First-principles data

| formula | symmetry | functional | spectral reflectance R(λ) at 450 nm [%] | spectral reflectance R(λ) at 550 nm [%] | spectral reflectance R(λ) at 633 nm [%] | spectral reflectance R(λ) at 650 nm [%] |
|---|---|---|---|---|---|---|
| Sr2PdZnGa2 | Ibam | r2SCAN | 53 | 59 | 59 | 59 |
| TiCrB4 | Immm | r2SCAN | 48 | 53 | 56 | 56 |
| HfNi3 | P6_3/mmc | r2SCAN | 60 | 58 | 60 | 60 |
| Ba2Sn2Sb2P | C2/m | r2SCAN+rVV10 | 50 | 41 | 41 | 41 |
| YAgIn | P6_3/mmc | r2SCAN | 37 | 45 | 57 | 58 |
| La2ScPd4Si3 | P-4m2 | r2SCAN | 43 | 44 | 47 | 47 |
| Y6BiSb2Te3 | C2/m | r2SCAN+rVV10 | 34 | 30 | 26 | 25 |
| ordered Sr0.75Ca0.25Si2 | R32 | r2SCAN | 52 | 50 | 52 | 52 |
| Mg4Rh2Bi5 | P2/m | r2SCAN | 59 | 68 | 71 | 72 |
| Ca2YS3 | Immm | r2SCAN | 9 | 3 | 6 | 12 |
| Sr4AuGa3 | Pmm2 | r2SCAN | 45 | 43 | 50 | 51 |
| Sr2PtAu3Ga4 | P-4m2 | r2SCAN | 62 | 70 | 70 | 70 |
| ordered Ga0.7Al0.3 | C2/m | r2SCAN | 94 | 94 | 93 | 93 |
| CaNi2Ga | R-3m | r2SCAN | 51 | 46 | 50 | 50 |
| LaTaIr2Al | I-4m2 | r2SCAN | 47 | 44 | 50 | 51 |
| NbFe4Cu | F-43m | r2SCAN | 51 | 61 | 60 | 59 |